DFT results

* uncovered (0001) face of ruthenium, surface Ru atom (bonded to 9 Ru, and to N of the adsorbate; 0.1 Å above the adsorbate-free surface's top heavy atom; one of 2 alike) beside reacted SiH(NMe2)3 (split into C6H18N3Si (on Ru) and H (on Ru)), coverage 0.99 per nm²: RPBE ΔSCF on r2SCAN+rVV10 geometries (remark: its lab check passed, but had no case like this; other products may be lower) Ru 3d5/2 core-level binding energy relative to EF (calibrated against one experimental peak) 279.85 eV, Ru 3d5/2 core-level shift with respect to the substrate line -0.15 eV